Ni substituting for Ir in FeIr2Zn [P4/mmm] (1 in 16) was studied in GGA-PBEsol, where its electronic density of states near the Fermi level (within about 0.4 eV) equals 0.889 states/eV per atom, its total magnetic moment per cell equals 0.000 μB and its max. atomic spin moment m_s equals 2.240 μB. Within HSE, monoclinic Sr6AgIn [C2/m] is found to have an electronic density of states near the Fermi level (within about 0.4 eV) of 0.800 states/eV per atom. Within r²SCAN, a neutral vacant Hf site (VHf) in orthorhombic HfWSi [Pnma] (24-atom cell) is found to have an electronic density of states near the Fermi level (within about 0.4 eV) of 0.304 states/eV per atom. A Fe substitutional on vanadium (Fe_V) (next to 4 Mo, 4 Pd and 6 V) in tetragonal V3Mo2Pd [P4/mmm] (1 in 12) was studied in GGA-PBEsol, where its electronic density of states near the Fermi level (within about 0.4 eV) equals 0.967 states/eV per atom and its max. atomic spin moment m_s equals 2.329 μB. Within r2SCAN+SOC, rhombohedral Y8PtGe3Te4 [R-3m] is found to have an electronic density of states near the Fermi level (within about 0.4 eV) of 0.374 states/eV per atom. rhombohedral FeCo3Si4 [R3] was studied in HISS, where its electronic density of states near the Fermi level (within about 0.4 eV) equals 0.113 states/eV per atom, its spin polarization near E_F equals 98.35 % and its max. atomic spin moment m_s equals 1.118 μB. A neutral Ni-on-Ag antisite in Ni2AgAl3 [P4/mmm] (24-atom cell) was studied in r²SCAN, where its electronic density of states near the Fermi level (within about 0.4 eV) equals 0.365 states/eV per atom. Within BLYP, a Mg substitutional on Ag (MgAg) in orthorhombic Au2Ag [Fddd] (1 in 8) is found to have an electronic density of states near the Fermi level (within about 0.4 eV) of 0.281 states/eV per atom. Neutral interstitial N (N_i) in orthorhombic Pd3Ag [Cmmm] (32-atom cell) was studied in GGA-PBEsol, where its electronic density of states near the Fermi level (within about 0.4 eV) equals 0.951 states/eV per atom. Within DFT-LDA, tetragonal Pd2Au [I4/mmm] is found to have an electronic density of states near the Fermi level (within about 0.4 eV) of 1.283 states/eV per atom. rhombohedral Sr3Li2AuSn3 [R32] was studied in HSEsol+SOC, where its electronic density of states near the Fermi level (within about 0.4 eV) equals 0.238 states/eV per atom. Within r²SCAN, hexagonal HfSe [P6_3/mmc] is found to have an electronic density of states near the Fermi level (within about 0.4 eV) of 0.330 states/eV per atom.